Simulation summary

Compound; Symmetry; Case; Method; Electron affinity χ [eV]
(1 1 2)-oriented PdKPS4 surface; P42/mnm; S termination above half a layer of P and 2 S, from the bulk band edges; r2SCAN+rVV10; 4.06
(0 1 0)-oriented ZnMg2SeS2 surface; Cmc21; ZnMg2SeS2 termination above ZnMg2SeS2, from the bulk band edges; HSE06 hybrid DFT; 3.08
Ba2Bi2O2S3; C2/m; (010) surface, ending in S (out of Ba2Bi2O2S3) over Ba2Bi2O2S2 (out of Ba2Bi2O2S3) and Ba2Bi2O2S3, from the bulk band edges; HSE06 hybrid DFT; 2.91
NiF3; R-3; (01-12) surface, ending in F over 2 F, from the bulk band edges; r2SCAN+U; 8.44